[r2SCAN meta-GGA] Cs3Rb3MgF8 (R-3m): electric field gradient (EFG) Vzz at cesium nuclei = 16.0 ×10²¹ V/m², Cs-site field-gradient asymmetry parameter = 0.95, magnitude of the Cs quadrupole coupling constant = 1.33 MHz, highest ν_NQR(Cs) = 0.257 MHz, electric field gradient (EFG) Vzz at rubidium nuclei = 9.04 ×10²¹ V/m², Rb-site field-gradient asymmetry parameter = 0.47
[r2SCAN meta-GGA] Ti3Rh4In (R-3m): electric field gradient (EFG) Vzz at indium nuclei = -4.78 ×10²¹ V/m², In-site field-gradient asymmetry parameter = 0.00, magnitude of the In quadrupole coupling constant = 89.3 MHz, highest ν_NQR(In) = 14.9 MHz
[r2SCAN+U] NiRhO2 (R-3m): electric field gradient (EFG) Vzz at nickel nuclei = 1.11 ×10²¹ V/m², Ni-site field-gradient asymmetry parameter = 0.00, magnitude of the Ni quadrupole coupling constant = 4.36 MHz, highest ν_NQR(Ni) = 2.18 MHz, electric field gradient (EFG) Vzz at rhodium nuclei = -6.26 ×10²¹ V/m², Rh-site field-gradient asymmetry parameter = 0.00
[r2SCAN+rVV10] BaAg2GeTeS3 (P1): electric field gradient (EFG) Vzz at barium nuclei = 3.05 ×10²¹ V/m², Ba-site field-gradient asymmetry parameter = 0.99, magnitude of the Ba quadrupole coupling constant = 17.4 MHz, highest ν_NQR(Ba) = 10.0 MHz, electric field gradient (EFG) Vzz at germanium nuclei = 2.04 ×10²¹ V/m², Ge-site field-gradient asymmetry parameter = 0.92
[r2SCAN+U] NaMgCo2F8 (Cmmm): electric field gradient (EFG) Vzz at sodium nuclei = 0.71 ×10²¹ V/m², Na-site field-gradient asymmetry parameter = 0.15, magnitude of the Na quadrupole coupling constant = 1.78 MHz, highest ν_NQR(Na) = 0.891 MHz, electric field gradient (EFG) Vzz at magnesium nuclei = 0.91 ×10²¹ V/m², Mg-site field-gradient asymmetry parameter = 0.12
[r2SCAN meta-GGA] Ra(IO3)2 (C2/c): electric field gradient (EFG) Vzz at radium nuclei = -18.3 ×10²¹ V/m², Ra-site field-gradient asymmetry parameter = 0.91, electric field gradient (EFG) Vzz at iodine nuclei = -54.2 ×10²¹ V/m², I-site field-gradient asymmetry parameter = 0.06, magnitude of the I quadrupole coupling constant = 902 MHz, highest ν_NQR(I) = 271 MHz
[r2SCAN+rVV10] C12H21ClO3Sn2 (P-1): electric field gradient (EFG) Vzz at chlorine nuclei = -7.30 ×10²¹ V/m², Cl-site field-gradient asymmetry parameter = 0.24, magnitude of the Cl quadrupole coupling constant = 14.4 MHz, highest ν_NQR(Cl) = 7.28 MHz
[r2SCAN meta-GGA] YZrFe8B2 (P6/mmm): electric field gradient (EFG) Vzz at yttrium nuclei = 5.02 ×10²¹ V/m², Y-site field-gradient asymmetry parameter = 0.00, electric field gradient (EFG) Vzz at zirconium nuclei = 1.46 ×10²¹ V/m², Zr-site field-gradient asymmetry parameter = 0.00, magnitude of the Zr quadrupole coupling constant = 6.20 MHz, highest ν_NQR(Zr) = 1.86 MHz
[r2SCAN meta-GGA] NiRuZnAl (Pmmm): electric field gradient (EFG) Vzz at nickel nuclei = -1.99 ×10²¹ V/m², Ni-site field-gradient asymmetry parameter = 0.18, magnitude of the Ni quadrupole coupling constant = 7.78 MHz, highest ν_NQR(Ni) = 3.91 MHz, electric field gradient (EFG) Vzz at ruthenium nuclei = -2.66 ×10²¹ V/m², Ru-site field-gradient asymmetry parameter = 0.59
[r2SCAN meta-GGA] Ti3Fe8In (R3m): electric field gradient (EFG) Vzz at indium nuclei = 1.23 ×10²¹ V/m², In-site field-gradient asymmetry parameter = 0.00, magnitude of the In quadrupole coupling constant = 23.0 MHz, highest ν_NQR(In) = 3.83 MHz
[r2SCAN+rVV10] ordered Hg0.5Cd0.5S (Pna21): electric field gradient (EFG) Vzz at cadmium nuclei = -0.35 ×10²¹ V/m², Cd-site field-gradient asymmetry parameter = 0.91
[r2SCAN meta-GGA] Ba2TiIrO6 (Fm-3m): electric field gradient (EFG) Vzz at barium nuclei = 0.00 ×10²¹ V/m², electric field gradient (EFG) Vzz at titanium nuclei = 0.00 ×10²¹ V/m², electric field gradient (EFG) Vzz at iridium nuclei = 0.00 ×10²¹ V/m², electric field gradient (EFG) Vzz at oxygen nuclei = 9.32 ×10²¹ V/m², O-site field-gradient asymmetry parameter = 0.00, magnitude of the O quadrupole coupling constant = 5.77 MHz
[r2SCAN meta-GGA] Na3Mg2TaO6 (C2/m): electric field gradient (EFG) Vzz at magnesium nuclei = 0.56 ×10²¹ V/m², Mg-site field-gradient asymmetry parameter = 0.01, magnitude of the Mg quadrupole coupling constant = 2.70 MHz, highest ν_NQR(Mg) = 0.811 MHz, electric field gradient (EFG) Vzz at tantalum nuclei = 13.2 ×10²¹ V/m², Ta-site field-gradient asymmetry parameter = 0.13
[r2SCAN meta-GGA] Ca3Pd8In (R3m): electric field gradient (EFG) Vzz at indium nuclei = 0.11 ×10²¹ V/m², In-site field-gradient asymmetry parameter = 0.00, magnitude of the In quadrupole coupling constant = 2.01 MHz, highest ν_NQR(In) = 0.335 MHz
[r2SCAN+U] CdMn2(P2O7)2 (P-1): electric field gradient (EFG) Vzz at cadmium nuclei = 9.78 ×10²¹ V/m², Cd-site field-gradient asymmetry parameter = 0.55
[r2SCAN meta-GGA] Cs2SrCd2O4 (C2/m): electric field gradient (EFG) Vzz at cesium nuclei = -14.0 ×10²¹ V/m², Cs-site field-gradient asymmetry parameter = 0.65, magnitude of the Cs quadrupole coupling constant = 1.16 MHz, highest ν_NQR(Cs) = 0.238 MHz, electric field gradient (EFG) Vzz at strontium nuclei = 6.48 ×10²¹ V/m², Sr-site field-gradient asymmetry parameter = 0.41